Calculated properties

Sr2Pd6Ga in C2/m by GGA-PBEsol => heat of formation -0.56 eV per atom
Nb2NiAl3 in P63/mmc, (10-10) surface, 4.4 Å film by GGA-PBEsol => density of electronic states g(E) within roughly 0.2 eV on either side of the Fermi level 0.926 states/eV per atom
Y3Ir2NiAl3 in P31m, neutral vacancy on the iridium sublattice (VIr), 27-site supercell, all Δμ = 0 relative to the elemental phases by MS-B86bl (remark: doubtful: it includes the strain energy of another functional's geometry) => defect formation enthalpy ΔHf 1.72 eV
BaZn2Sb2(11-20) slab in P-3m1, thickness t = 9.1 Å by GGA-PBEsol => γ_surf 0.44 J m-2
TlCu3Se2, (100)-oriented film, thickness: approx. 14 Å by HSE => CBM depth below vacuum 3.60 eV
CaPb2O2Cl2, substitutional antimony impurity at the lead site (SbPb) in a sheet, 1/10 substitution by DFT-LDA (remark: doubtful) => CBM depth below vacuum 3.94 eV
CsBi2F7 in Cmmm, (100) surface, 7.3 Å film by HSE => mean nearest-neighbor separation 2.311 Å, slab thickness d between the centres of the outermost atoms 6.554 Å, minimum interatomic distance 2.120 Å
HfPt2Si2 in I4/mmm, (100) surface, 5.9 Å film by PET-MAD-S 1.6 (machine-learned potential) => γ_surf 1.45 J m-2